* Rh2Pd2PtIn6 (space group #123): DFT (PBE) formation energy -0.41 eV per atom
* Li2BeSi (space group #194): DFT (PBE) formation energy -0.20 eV per atom
* Rb3Sb2 (space group #127): r²SCAN+rVV10 formation energy -0.47 eV per atom
* LaYAg2As4 (space group #8): r²SCAN+rVV10 formation energy -0.91 eV per atom
* AsO2Cl3 (space group #9): r²SCAN+D4 formation energy -0.62 eV per atom
* Ac2TeI4 (space group #12): r2SCAN meta-GGA formation energy -1.84 eV per atom
* TaWCN (space group #25): r2SCAN meta-GGA formation energy -0.74 eV per atom
* TcMnB (space group #180): r2SCAN meta-GGA formation energy -0.36 eV per atom